Formula, Space group, Theory, Remark, Formation enthalpy [eV/atom]
Ir3PtNi2, P3m1, SevenNet-l3i5 (machine-learned potential), -, 0.1
Nb-Mo-Al compound Nb₃MoAl₄, P1̄, SevenNet-0 (machine-learned potential), -, -0.3
Cr2Fe2PtNi3, I4mm, DFT-LDA, doubtful: it includes the strain energy of another functional's geometry, 0.0
niobium tungsten iridium oxide Nb₂WIrO₈, Imm2, r2SCAN meta-GGA, -, -2.2
chromium vanadium tungsten nitride CrV₂WN₄, P6̄m2, MS2, doubtful: it includes the strain energy of another functional's geometry, -0.8
Ti-Al compound TiAl₆, C2/m, HSE06 hybrid DFT, -, -0.1
Rh-Pd-Zn compound RhPd₄Zn₅, P4/mmm, PET-MAD-S 1.6 (machine-learned potential), -, -0.6
Hf₂Fe₂RhPdAl₂, P4̄m2, DFT (PBEsol), -, -0.6
Cr2S3Se, P3m1, RPA@r2SCAN, -, -0.7
InAl₆BN₈, P3m1, DFT-LDA, doubtful: it includes the strain energy of another functional's geometry, -1.4
RbBi2, Fd-3m, DFT (PBEsol), doubtful, -0.4
Co-Cu-Al-In compound Co₂Cu₄Al₅In₃, C2, DFT (PBEsol), -, -0.2